Relaxed structures from a DFT study of these cases:
- an N vacancy with added 2 H near the interface of Si3N4 on the polar faces of Al0.25Ga0.75N
- an N vacancy near the interface of Si3N4 on the polar faces of Al0.25Ga0.75N

They can include metastable forms and reference structures, such as a clean host or a free molecule. Learned potentials proposed many of the starting structures, and made any amorphous part.

A periodic cell (Al20Ga55H23N145Si50, charge +2, net moment 1 μB), relaxed in r2SCAN:
293
Lattice="11.4786 0 0 -0.4415 11.4701 0 -0.3003 -0.2072 23.7841" pbc="T T T"
H 7.291 10.312 0.022
N 10.197 1.197 0.476
N 0.042 6.631 0.539
N 9.174 4.406 0.681
N 6.993 1.978 0.786
N 3.834 2.713 0.838
N 0.75 3.521 0.841
N 6.092 5.024 0.769
N 2.13 8.897 0.843
N 10.567 9.679 0.823
N 4.306 11.078 0.781
N 1.64 0.415 0.948
N 8.309 7.369 0.922
N 5.249 8.041 0.915
N 3.104 5.803 0.95
N 7.474 10.419 1.009
Ga 8.743 2.497 1.244
Ga 10.144 7.857 1.333
Al 9.255 10.965 1.317
Ga 6.542 0.274 1.423
Ga 3.363 0.892 1.44
Al 0.408 1.677 1.354
Ga 5.691 3.186 1.399
Ga 10.952 4.872 1.401
Ga 7.838 5.571 1.447
Ga 1.795 7.048 1.372
Al 0.845 10.186 1.413
Ga 2.581 4.096 1.457
Al 4.768 6.268 1.451
Ga 6.992 8.629 1.546
Ga 3.907 9.327 1.497
N 9.236 10.935 3.238
N 0.365 1.752 3.273
N 8.799 2.513 3.256
N 10.972 4.844 3.316
N 10.111 7.841 3.298
N 0.868 10.075 3.328
N 6.536 0.203 3.374
N 3.498 0.952 3.388
N 5.67 3.319 3.36
N 2.583 4.053 3.407
N 7.834 5.546 3.373
N 4.834 6.326 3.377
N 1.743 7.111 3.375
N 3.906 9.318 3.425
N 6.958 8.61 3.458
Ga 1.691 0.443 3.914
Ga 10.106 1.239 3.939
Ga 7.006 2.01 3.925
Ga 9.21 4.284 3.949
Al 3.05 5.826 3.916
Ga 10.556 9.647 3.928
Ga 3.911 2.751 3.983
Ga 0.813 3.514 3.96
Al 6.097 5.054 3.972
Ga -0.023 6.608 3.988
Ga 8.342 7.34 3.976
Al 5.225 8.076 4.012
Al 2.145 8.855 3.993
Ga 7.465 10.432 3.966
Ga 4.353 11.141 4.03
N 1.704 0.457 5.897
N 10.111 1.223 5.901
N 7.001 1.954 5.904
N 3.908 2.747 5.933
N 0.788 3.538 5.923
N 9.265 4.297 5.91
N 6.124 5.04 5.866
N 3.012 5.84 5.85
N -0.017 6.556 5.95
N 8.351 7.357 5.925
N 5.205 8.128 5.899
N 2.175 8.852 5.903
N 10.549 9.648 5.891
N 7.436 10.452 5.929
N 4.381 11.128 5.989
Al 6.559 0.211 6.522
Ga 8.774 2.493 6.504
Ga 5.683 3.253 6.522
Ga 2.583 4.047 6.51
Al 10.999 4.797 6.511
Ga 7.889 5.554 6.493
Ga 4.787 6.316 6.503
Al 1.738 7.093 6.482
Ga 10.131 7.87 6.525
Ga 6.99 8.642 6.496
Al 3.905 9.366 6.516
Ga 0.845 10.145 6.542
Ga 9.225 10.914 6.537
Ga 3.465 0.961 6.553
Ga 0.399 1.734 6.553
N 6.552 0.213 8.436
N 11.016 4.785 8.417
N 1.752 7.093 8.382
N 3.935 9.328 8.414
N 3.435 0.997 8.529
N 0.434 1.695 8.54
N 8.775 2.496 8.459
N 5.649 3.278 8.493
N 2.629 4.002 8.484
N 7.851 5.555 8.452
N 4.848 6.311 8.472
N 10.132 7.905 8.494
N 6.964 8.622 8.46
N 0.859 10.19 8.538
N 9.23 10.911 8.507
Ga 9.231 4.298 9.001
Al 6.119 5.025 9.025
Ga -0.004 6.588 9.001
Ga 8.336 7.368 8.993
Al 5.231 8.085 9.01
Ga 4.323 11.134 9.047
Ga 10.106 1.234 9.106
Ga 6.997 1.993 9.082
Al 3.915 2.751 9.086
Ga 0.863 3.51 9.12
Ga 3.048 5.807 9.07
Ga 2.17 8.857 9.102
Ga 7.441 10.412 9.071
Al 1.736 0.453 9.169
Ga 10.577 9.695 9.173
N 9.234 4.308 10.944
N 6.159 4.998 10.939
N 5.217 8.081 10.907
N 3.923 2.76 10.998
N 3.009 5.831 11.028
N 0.039 6.624 10.95
N 8.387 7.395 10.952
N 7.444 10.409 11.044
N 4.275 11.049 10.999
N 1.707 0.451 11.119
N 10.085 1.293 11.065
N 7.059 1.975 11.067
N 0.841 3.49 11.136
N 2.191 8.807 11.082
N 10.567 9.737 11.28
Ga 7.907 5.608 11.433
Ga 11.006 4.853 11.548
Ga 4.816 6.268 11.543
Ga 10.175 7.877 11.508
Ga 6.971 8.612 11.531
Ga 6.476 0.163 11.585
Al 8.799 2.578 11.571
Ga 5.689 3.218 11.617
Al 3.936 9.272 11.587
Ga 3.505 0.969 11.688
Al 0.369 1.708 11.653
Al 1.736 7.064 11.662
Ga 2.626 4.051 11.756
Ga 9.127 11.035 11.761
Ga 0.968 10.115 11.882
H 0.225 1.538 13.237
H 3.849 1.164 13.305
H 9.397 8.167 13.314
N 6.067 -0.032 13.41
N 8.918 2.999 13.384
N 10.715 5.308 13.412
N 6.821 8.331 13.431
N 8.044 5.846 13.497
N 5.085 6.084 13.465
N 2.954 4.281 13.637
N 1.548 7.081 13.553
N 4.015 8.711 13.562
N 5.559 3.146 13.707
N 8.995 0.024 13.803
H 7.065 5.633 13.75
N 1.521 9.811 13.831
Si 9.211 4.604 13.921
H 4.267 9.647 13.932
H 6.534 3.329 13.963
Si 8.219 7.586 13.997
Si -0.043 6.755 14.1
Si 5.383 7.645 14.067
H 0.43 2.621 14.245
H 0.155 4.243 14.151
Si 4.548 4.635 14.206
Si 2.389 8.366 14.341
Si 5.499 1.308 14.393
H 9.297 11.018 14.365
Si 8.786 1.748 14.549
Si 6.923 11.21 14.488
N 0.489 3.481 14.838
N 7.203 1.409 15.102
Si 2.196 3.908 15.101
Si 0.86 10.625 15.113
N 1.46 0.842 15.371
N 10.635 10.638 15.539
N 9.17 4.374 15.59
N 10.073 1.86 15.743
N 3.325 2.725 15.7
N 8.473 7.934 15.666
N 4.604 0.446 15.759
N -0.377 6.801 15.835
N 5.67 7.665 15.765
N 6.562 10.197 15.787
N 4.685 4.818 15.933
Si 10.543 3.47 16.038
N 2.79 8.054 16.023
Si -0.162 0.795 16.155
Si 2.975 1.166 16.153
N 1.931 5.245 16.218
H 9.065 5.17 16.211
Si 7.008 8.624 16.309
Si 9.814 7.602 16.73
N 1.28 10.058 16.748
Si 4.507 3.33 16.84
Si 4.354 7.933 16.779
Si 5.24 10.878 16.789
H 6.394 2.06 16.916
Si 0.495 5.75 17.006
Si 3.427 5.391 17.053
Si -0.372 10.203 17.168
N 11.077 4.189 17.449
N 4.229 9.581 17.398
Si 2.491 9.182 17.466
N 5.662 2.35 17.569
H 6.807 6.041 17.666
N 2.56 1.354 17.793
N 10.296 8.913 17.787
N -0.179 0.32 17.862
N 9.39 6.431 17.895
N 6.833 0.125 18.03
N 3.458 3.999 18.04
N 4.041 6.691 17.953
N 7.079 8.767 18.007
H 2.046 0.605 18.231
N 0.599 6.744 18.423
Si 7.919 5.991 18.63
H 8.669 2.148 18.652
Si 7.353 10.366 18.742
Si 2.651 2.729 18.805
Si 10.047 3.875 18.919
Si 5.888 1.278 19.017
N 9.63 2.202 18.975
N 8.348 4.43 19.182
Si 10.556 6.508 19.206
N 2.084 8.85 19.186
Si 10.341 0.68 19.298
N 8.962 10.666 19.358
Si 10.092 9.291 19.502
Si 6.489 8.121 19.58
Si 4.263 6.271 19.686
N 4.962 -0.068 19.809
N 1.28 3.023 19.827
Si 1.592 7.266 19.798
N 10.924 4.977 19.911
N 3.812 2.295 19.967
N 5.411 4.899 20.007
N 2.549 5.855 20.122
N 7.491 6.853 20.083
N 9.883 7.757 20.15
N 4.88 7.918 20.121
N 6.397 2.481 20.219
N 6.624 9.751 20.172
Si 7.1 4.055 20.293
N 2.126 0.317 20.363
N -0.046 9.886 20.447
Si 1.703 10.062 20.444
Si 1.115 4.651 20.475
Si 4.888 3.367 20.614
Si 3.76 0.736 20.657
Si 4.767 9.735 20.663
Si 1.112 1.591 20.92
N 10.974 0.926 21.003
H -0.408 10.697 20.969
Si 8.687 7.361 21.32
N 0.69 7.366 21.403
H 0.148 8.229 21.365
N 3.124 9.876 21.53
Si 7.249 10.09 21.775
N 8.357 0.278 22.015
N 7.342 4.326 22.029
N 0.761 4.827 22.181
N 9.543 6.025 22.209
N 8.199 8.739 22.161
N 4.063 0.939 22.331
N 4.502 3.644 22.267
N 5.519 10.142 22.261
H 7.553 0.821 22.356
Si 9.795 1.251 22.388
N 1.661 2.295 22.398
N 10.101 3.032 22.377
H 5.461 6.137 22.392
Si -0.17 6.242 22.506
Si 8.952 4.401 22.69
Si 5.759 4.75 22.802
Si 4.042 10.826 22.818
Si 3.418 2.411 22.904
Si 0.363 3.348 22.902
H 1.907 8.672 23.605
H 10.219 9.451 23.583
H 7.95 7.317 23.695
H 4.98 7.893 23.678

A periodic cell (Al20Ga55H23N145Si50, charge +2, net moment 1 μB), relaxed in r2SCAN:
293
Lattice="11.4786 0 0 -0.4415 11.4701 0 -0.3003 -0.2072 23.7841" pbc="T T T"
H 7.275 10.314 0.021
N 10.197 1.197 0.476
N 0.043 6.629 0.546
N 9.177 4.406 0.684
N 6.992 1.979 0.789
N 3.835 2.712 0.84
N 0.751 3.519 0.844
N 6.092 5.025 0.773
N 2.126 8.896 0.846
N 10.563 9.678 0.824
N 4.308 11.075 0.779
N 8.305 7.368 0.924
N 5.245 8.04 0.917
N 1.637 0.414 0.952
N 3.101 5.802 0.956
N 7.469 10.419 1.007
Ga 8.743 2.496 1.242
Ga 10.14 7.856 1.334
Al 9.25 10.965 1.313
Ga 6.539 0.275 1.424
Ga 3.361 0.89 1.439
Al 0.405 1.676 1.357
Ga 5.69 3.187 1.401
Ga 10.953 4.87 1.404
Ga 7.838 5.57 1.449
Ga 1.792 7.047 1.378
Al 0.84 10.185 1.415
Ga 2.58 4.094 1.461
Al 4.765 6.267 1.454
Ga 6.988 8.63 1.545
Ga 3.902 9.328 1.498
N 9.228 10.936 3.236
N 0.357 1.754 3.277
N 8.791 2.514 3.258
N 10.966 4.845 3.319
N 10.102 7.841 3.299
N 0.859 10.075 3.331
N 6.527 0.204 3.375
N 3.49 0.953 3.389
N 5.662 3.319 3.362
N 2.575 4.054 3.413
N 7.826 5.545 3.377
N 4.824 6.327 3.381
N 1.734 7.111 3.38
N 3.895 9.319 3.428
N 6.948 8.612 3.459
Ga 1.683 0.444 3.915
Ga 10.098 1.24 3.939
Ga 6.998 2.012 3.924
Al 3.04 5.828 3.922
Ga 10.546 9.648 3.928
Ga 3.902 2.751 3.985
Ga 0.804 3.516 3.966
Ga 9.204 4.284 3.95
Al 6.087 5.054 3.973
Ga -0.033 6.608 3.991
Ga 8.333 7.341 3.975
Al 5.214 8.077 4.012
Al 2.134 8.855 3.998
Ga 7.457 10.434 3.964
Ga 4.343 11.142 4.03
N 1.69 0.458 5.9
N 10.098 1.225 5.901
N 6.988 1.957 5.905
N 3.893 2.749 5.936
N 0.773 3.543 5.931
N 9.256 4.298 5.912
N 6.105 5.04 5.867
N 2.994 5.844 5.861
N 8.335 7.36 5.924
N 5.187 8.129 5.901
N 2.157 8.851 5.91
N 10.533 9.65 5.891
N 7.423 10.457 5.926
N -0.033 6.559 5.954
N 4.366 11.13 5.99
Al 6.545 0.214 6.521
Ga 8.761 2.495 6.503
Ga 5.668 3.253 6.523
Ga 2.568 4.048 6.514
Al 10.986 4.804 6.522
Ga 7.874 5.552 6.484
Ga 4.771 6.317 6.505
Al 1.716 7.095 6.495
Ga 10.115 7.873 6.525
Ga 6.973 8.648 6.487
Al 3.886 9.369 6.515
Ga 0.827 10.147 6.545
Ga 9.211 10.916 6.537
Ga 3.45 0.962 6.555
Ga 0.384 1.737 6.555
N 6.533 0.216 8.434
N 11 4.801 8.436
N 7.829 5.549 8.437
N 1.715 7.094 8.404
N 6.936 8.632 8.446
N 3.91 9.333 8.415
N 3.415 1 8.532
N 0.416 1.701 8.542
N 8.759 2.499 8.457
N 5.629 3.277 8.496
N 2.611 4.006 8.49
N 4.825 6.311 8.482
N 10.102 7.912 8.492
N 0.834 10.192 8.543
N 9.213 10.915 8.507
Ga 9.209 4.302 9.003
Al 6.107 5.023 9.022
Ga -0.047 6.61 9.04
Ga 8.301 7.364 8.965
Al 5.21 8.093 8.996
Ga 4.305 11.139 9.049
Ga 10.088 1.238 9.109
Ga 6.983 1.994 9.079
Al 3.895 2.752 9.092
Ga 0.846 3.514 9.124
Ga 3.018 5.809 9.073
Ga 2.145 8.862 9.106
Ga 7.424 10.417 9.067
Al 1.714 0.455 9.172
Ga 10.552 9.694 9.182
N 9.216 4.31 10.941
N 6.139 4.995 10.94
N 8.306 7.386 10.9
N 5.187 8.085 10.897
N 3.897 2.763 11.006
N 2.973 5.841 11.048
N -0.045 6.675 11.014
N 7.426 10.417 11.039
N 4.258 11.05 11.002
N 1.683 0.45 11.117
N 10.068 1.299 11.063
N 7.044 1.977 11.065
N 0.826 3.502 11.143
N 2.167 8.808 11.088
N 10.537 9.741 11.295
Ga 10.981 4.861 11.519
Ga 7.895 5.604 11.488
Ga 4.792 6.271 11.472
Ga 6.943 8.62 11.512
Ga 6.459 0.167 11.585
Al 8.786 2.582 11.577
Ga 5.669 3.211 11.602
Ga 10.027 7.915 11.559
Al 3.911 9.275 11.574
Ga 3.478 0.965 11.705
Al 0.349 1.711 11.662
Al 1.689 7.079 11.68
Ga 2.609 4.053 11.78
Ga 9.109 11.046 11.772
Ga 0.944 10.118 11.884
H 0.213 1.531 13.241
H 3.787 1.137 13.298
N 6.081 -0.026 13.416
N 8.92 2.993 13.387
H 6.225 5.798 13.435
N 8.111 5.84 13.445
N 6.858 8.309 13.406
N 10.808 5.228 13.456
N 5.204 6.029 13.463
N 1.562 7.067 13.576
N 4.032 8.674 13.558
N 5.572 3.126 13.712
N 2.953 4.316 13.667
H 10.538 7.773 13.653
N 9.015 0.02 13.798
N 1.54 9.787 13.83
H 6.551 3.338 13.941
H -0.043 4.503 13.881
Si 9.158 4.604 13.942
Si 8.287 7.508 13.907
H 4.277 9.616 13.922
Si 5.432 7.693 14.086
Si 0.017 6.727 14.199
H 0.439 2.653 14.287
Si 4.538 4.541 14.259
Si 5.555 1.307 14.427
Si 2.403 8.351 14.355
H 9.32 11.012 14.357
Si 6.952 11.206 14.482
Si 8.818 1.749 14.561
N 0.538 3.411 14.98
N 7.233 1.401 15.114
Si 2.163 3.9 15.135
Si 0.895 10.606 15.118
N 1.518 0.812 15.363
N 10.668 10.643 15.527
N 9.206 4.361 15.602
N 8.536 7.934 15.599
N 3.376 2.74 15.693
N 4.642 0.449 15.766
N 10.084 1.848 15.754
N 5.707 7.665 15.767
N 6.593 10.187 15.775
N -0.333 6.767 15.889
Si 10.607 3.463 16.03
N 4.728 4.825 15.954
N 2.83 8.047 16.026
Si -0.116 0.808 16.133
Si 3.013 1.178 16.143
H 9.064 5.138 16.237
N 1.959 5.248 16.256
Si 7.072 8.618 16.282
Si 9.834 7.59 16.725
Si 4.391 7.933 16.791
N 1.294 10.027 16.751
Si 5.274 10.87 16.791
H 6.428 2.062 16.927
Si 4.539 3.33 16.861
Si 3.456 5.39 17.071
Si 0.518 5.718 17.057
Si -0.36 10.206 17.158
N 4.257 9.579 17.401
N 11.076 4.193 17.474
Si 2.514 9.172 17.475
N 5.697 2.35 17.581
H 6.816 6.036 17.671
N 2.583 1.365 17.783
N 10.309 8.911 17.776
N -0.15 0.323 17.851
N 9.396 6.437 17.902
N 6.861 0.119 18.027
N 4.079 6.691 17.961
N 7.119 8.761 17.989
N 3.49 3.997 18.055
H 2.041 0.621 18.198
N 0.613 6.74 18.454
H 8.717 2.133 18.562
Si 7.93 5.986 18.633
Si 7.386 10.361 18.734
Si 2.669 2.729 18.809
Si 10.058 3.872 18.925
Si 5.919 1.272 19.023
N 9.641 2.197 18.983
N 8.359 4.427 19.187
Si 10.562 6.505 19.217
N 2.111 8.844 19.193
Si 10.366 0.681 19.288
N 8.99 10.664 19.35
Si 10.115 9.287 19.493
Si 6.512 8.12 19.571
Si 4.285 6.272 19.698
N 4.984 -0.067 19.808
N 1.297 3.026 19.83
Si 1.608 7.266 19.817
N 10.928 4.974 19.929
N 3.824 2.295 19.975
N 5.428 4.897 20.018
N 2.571 5.859 20.133
N 7.506 6.853 20.085
N 4.903 7.922 20.121
N 6.411 2.477 20.23
N 9.898 7.761 20.156
N 6.647 9.749 20.162
Si 7.115 4.05 20.299
N 2.144 0.319 20.36
N -0.025 9.885 20.439
Si 1.722 10.064 20.441
Si 1.124 4.65 20.482
Si 4.902 3.364 20.621
Si 3.779 0.735 20.657
Si 4.787 9.734 20.66
Si 1.129 1.591 20.919
N 10.991 0.927 21
H -0.389 10.695 20.959
Si 8.699 7.364 21.323
N 0.705 7.369 21.422
H 0.163 8.232 21.379
N 3.143 9.877 21.527
Si 7.266 10.089 21.77
N 8.371 0.278 22.008
N 7.351 4.325 22.035
N 0.773 4.827 22.189
N 9.551 6.027 22.216
N 8.211 8.74 22.166
H 7.564 0.823 22.336
N 4.076 0.939 22.333
N 4.511 3.644 22.272
N 5.536 10.145 22.256
Si 9.806 1.252 22.382
N 1.67 2.293 22.401
N 10.11 3.032 22.378
H 5.469 6.139 22.396
Si -0.161 6.241 22.513
Si 8.96 4.402 22.694
Si 5.766 4.75 22.805
Si 4.056 10.825 22.815
Si 3.426 2.41 22.905
Si 0.371 3.346 22.905
H 1.9 8.669 23.609
H 10.214 9.448 23.584
H 7.947 7.316 23.696
H 4.974 7.89 23.68

A periodic cell (Al20Ga55H23N145Si50, charge +1), relaxed in r2SCAN:
293
Lattice="11.4786 0 0 -0.4415 11.4701 0 -0.3003 -0.2072 23.7841" pbc="T T T"
H 7.265 10.325 0.014
N 10.197 1.202 0.475
N 0.042 6.631 0.545
N 9.178 4.41 0.681
N 6.991 1.984 0.786
N 3.835 2.716 0.836
N 0.752 3.522 0.841
N 6.092 5.03 0.769
N 2.121 8.9 0.843
N 10.559 9.682 0.822
N 4.309 11.077 0.771
N 1.634 0.419 0.948
N 3.098 5.806 0.949
N 8.302 7.373 0.918
N 5.24 8.044 0.912
N 7.466 10.424 0.999
Ga 8.742 2.5 1.242
Ga 10.138 7.86 1.333
Al 9.246 10.971 1.311
Ga 6.536 0.281 1.423
Ga 3.359 0.893 1.434
Al 0.403 1.681 1.359
Ga 5.688 3.191 1.399
Ga 10.953 4.873 1.403
Ga 7.837 5.574 1.447
Ga 1.79 7.051 1.379
Al 0.835 10.19 1.415
Ga 2.579 4.097 1.46
Al 4.76 6.271 1.45
Ga 6.984 8.635 1.54
Ga 3.897 9.333 1.494
N 9.22 10.943 3.232
N 0.35 1.759 3.277
N 8.785 2.52 3.257
N 10.959 4.85 3.316
N 10.094 7.846 3.295
N 0.85 10.08 3.328
N 6.519 0.211 3.372
N 3.481 0.957 3.384
N 5.653 3.324 3.358
N 2.566 4.06 3.41
N 7.819 5.55 3.372
N 4.814 6.332 3.375
N 1.726 7.117 3.377
N 3.884 9.325 3.422
N 6.939 8.618 3.451
Ga 1.674 0.448 3.921
Ga 10.089 1.245 3.945
Ga 6.99 2.018 3.927
Al 3.029 5.834 3.927
Ga 10.537 9.654 3.93
Ga 3.893 2.757 3.986
Ga 0.795 3.523 3.972
Ga 9.198 4.29 3.954
Al 6.077 5.06 3.971
Ga -0.042 6.614 3.994
Ga 8.323 7.347 3.976
Al 5.204 8.084 4.009
Al 2.123 8.86 4.001
Ga 7.448 10.441 3.965
Ga 4.334 11.148 4.031
N 1.675 0.464 5.902
N 10.085 1.231 5.904
N 6.976 1.965 5.903
N 3.877 2.755 5.933
N 0.757 3.554 5.934
N 9.245 4.307 5.911
N 6.088 5.046 5.859
N 2.975 5.853 5.86
N -0.048 6.567 5.95
N 8.319 7.366 5.919
N 5.169 8.137 5.891
N 2.141 8.858 5.91
N 10.52 9.657 5.887
N 7.411 10.466 5.922
N 4.353 11.136 5.987
Al 6.531 0.222 6.525
Ga 8.749 2.504 6.51
Ga 5.652 3.26 6.526
Ga 2.553 4.057 6.524
Al 10.972 4.819 6.537
Ga 7.856 5.558 6.486
Ga 4.754 6.325 6.505
Al 1.696 7.103 6.509
Ga 10.1 7.881 6.532
Ga 6.954 8.655 6.487
Al 3.871 9.375 6.519
Ga 9.2 10.92 6.549
Ga 3.435 0.968 6.562
Ga 0.371 1.746 6.564
Ga 0.808 10.151 6.562
N 6.515 0.229 8.434
N 10.981 4.825 8.45
N 7.802 5.548 8.428
N 1.686 7.104 8.414
N 6.908 8.644 8.433
N 3.89 9.341 8.412
N 3.395 1.004 8.532
N 0.4 1.715 8.546
N 8.744 2.51 8.46
N 5.607 3.283 8.491
N 2.591 4.013 8.492
N 4.801 6.32 8.469
N 10.076 7.923 8.48
N 9.199 10.919 8.512
N 0.808 10.196 8.552
Ga 9.191 4.318 9.012
Al 6.073 5.032 9.025
Ga 8.277 7.373 8.962
Al 5.187 8.097 9.006
Ga 10.072 1.244 9.113
Ga 6.965 2.007 9.086
Al 3.874 2.757 9.097
Ga 0.823 3.533 9.14
Ga 2.997 5.821 9.087
Ga -0.082 6.646 9.092
Ga 2.128 8.869 9.12
Ga 7.406 10.422 9.069
Ga 4.288 11.144 9.057
Al 1.693 0.46 9.18
Ga 10.525 9.681 9.228
N 6.095 4.995 10.933
N 8.248 7.382 10.858
N 5.154 8.088 10.895
N 3.875 2.764 11.003
N 9.194 4.335 10.956
N 2.945 5.847 11.039
N 7.407 10.425 11.034
N 4.244 11.061 11.005
N 1.66 0.46 11.119
N 10.05 1.316 11.064
N 7.032 1.995 11.069
N -0.092 6.732 11.057
N 2.156 8.82 11.096
N 0.794 3.525 11.157
N 10.507 9.74 11.298
Ga 7.838 5.619 11.439
Ga 10.962 4.915 11.53
Ga 6.911 8.617 11.503
Ga 6.447 0.178 11.581
Al 8.775 2.601 11.581
Ga 5.643 3.22 11.615
Ga 4.763 6.279 11.552
Al 3.903 9.285 11.596
Ga 3.457 0.972 11.713
Al 0.33 1.726 11.668
Al 1.67 7.088 11.694
Ga 2.592 4.066 11.785
Ga 9.894 7.939 11.784
Ga 9.099 11.052 11.759
Ga 0.917 10.115 11.884
H 0.198 1.541 13.247
H 3.758 1.137 13.299
N 6.086 0.007 13.415
N 8.95 3.005 13.397
N 6.888 8.33 13.4
N 10.768 5.343 13.476
N 8.062 5.826 13.477
N 5.09 6.089 13.464
N 1.643 7.046 13.592
N 4.082 8.723 13.561
N 5.57 3.14 13.709
N 2.966 4.27 13.658
N 9.022 0.032 13.795
H 7.105 5.648 13.809
Si 8.419 7.653 13.801
N 1.57 9.791 13.828
H 6.552 3.339 13.927
H -0.069 4.621 13.904
H 10.852 8.052 13.916
H 4.333 9.659 13.927
Si 9.192 4.605 13.962
Si 5.464 7.643 14.053
Si 4.557 4.64 14.215
H 0.425 2.701 14.253
Si 0.086 6.825 14.253
Si 2.47 8.359 14.335
H 9.325 11.014 14.345
Si 5.566 1.336 14.431
Si 6.955 11.217 14.473
Si 8.836 1.75 14.564
N 0.534 3.454 14.952
N 7.25 1.415 15.116
Si 2.182 3.895 15.12
Si 0.918 10.604 15.113
N 1.531 0.815 15.363
N 10.69 10.641 15.529
N 9.211 4.365 15.62
N 8.592 7.965 15.566
N 3.379 2.733 15.705
N 4.66 0.452 15.771
N 10.104 1.851 15.756
N 5.748 7.66 15.754
N 6.615 10.195 15.768
N 4.739 4.824 15.939
N -0.294 6.741 15.934
Si 10.626 3.467 16.03
N 2.865 8.052 16.023
Si -0.098 0.806 16.128
Si 3.027 1.174 16.149
H 9.104 5.154 16.249
Si 7.109 8.615 16.247
N 1.981 5.236 16.263
Si 9.864 7.595 16.714
Si 4.555 3.333 16.841
Si 4.432 7.931 16.773
N 1.324 10.033 16.752
Si 5.295 10.868 16.782
H 6.443 2.062 16.918
Si 3.483 5.392 17.058
Si 0.548 5.7 17.073
Si -0.33 10.206 17.158
N 4.291 9.576 17.404
N -0.384 4.177 17.483
Si 2.547 9.166 17.461
N 5.716 2.357 17.575
H 6.83 6.035 17.667
N 2.598 1.361 17.791
N 10.345 8.909 17.781
N -0.133 0.323 17.852
N 9.41 6.443 17.897
N 6.885 0.124 18.023
N 4.104 6.693 17.955
N 7.148 8.763 17.97
N 3.519 4.002 18.055
H 2.058 0.62 18.212
H 8.739 2.125 18.536
N 0.636 6.723 18.474
Si 7.946 5.989 18.625
Si 7.408 10.359 18.719
Si 2.688 2.737 18.801
Si 10.07 3.866 18.927
Si 5.941 1.276 19.011
N 9.646 2.191 18.989
N 8.371 4.429 19.184
Si 10.575 6.503 19.214
N 2.13 8.842 19.189
Si 10.381 0.678 19.283
N 9.009 10.66 19.35
Si 6.529 8.125 19.549
Si 10.137 9.286 19.488
Si 4.302 6.276 19.686
N 5 -0.059 19.803
N 1.311 3.031 19.826
Si 1.628 7.267 19.823
N 10.933 4.971 19.934
N 3.828 2.303 19.982
N 5.446 4.901 20.02
N 2.594 5.862 20.142
N 7.52 6.858 20.077
N 4.923 7.927 20.113
N 6.663 9.751 20.149
N 6.422 2.48 20.226
N 9.916 7.761 20.157
Si 7.125 4.055 20.293
N 2.159 0.32 20.361
N -0.006 9.884 20.441
Si 1.74 10.064 20.432
Si 1.136 4.653 20.479
Si 4.914 3.367 20.616
Si 4.804 9.737 20.647
Si 3.794 0.741 20.65
Si 1.143 1.595 20.913
N 11.005 0.931 20.999
H -0.371 10.692 20.963
Si 8.71 7.367 21.315
N 0.721 7.372 21.432
H 0.18 8.236 21.385
N 3.16 9.879 21.52
Si 7.28 10.09 21.759
N 8.383 0.279 22
N 7.359 4.328 22.032
N 0.782 4.83 22.188
N 9.558 6.029 22.214
N 8.223 8.742 22.16
N 5.551 10.15 22.247
H 7.575 0.823 22.326
N 4.087 0.942 22.329
N 4.522 3.646 22.269
Si 9.817 1.256 22.376
N 1.679 2.297 22.398
N 10.117 3.035 22.377
H 5.48 6.144 22.394
Si -0.153 6.244 22.512
Si 8.967 4.405 22.691
Si 5.774 4.754 22.8
Si 4.068 10.827 22.806
Si 3.434 2.413 22.899
Si 0.378 3.348 22.902
H 1.893 8.671 23.605
H 10.208 9.451 23.581
H 7.946 7.32 23.69
H 4.967 7.892 23.674
